First-principles data

- HfSiO4 [I41/amd], F on O's site next to La on Hf's site, in its lowest form at each charge: HSE (remark: not checked against measurements) lowest principal value of the elastic dipole (positive if it expands the crystal) (charge 0) 23.1 eV, middle principal value of the elastic dipole (positive if it expands the crystal) (charge 0) 25.1 eV, highest principal value of the elastic dipole (positive if it expands the crystal) (charge 0) 28.3 eV
- hexagonal VN (vanadium nitride) [P-6m2, #187], indium hopping between interstitial positions: r²SCAN Bader charge of In (at the transition state) 1.13 e, magnetic moment of In (at the transition state) 0 μB, relaxation volume (at the transition state) 28.5 Å³, shortest In-N distance (at the transition state) 1.94 Å, shortest In-V distance (at the transition state) 2.23 Å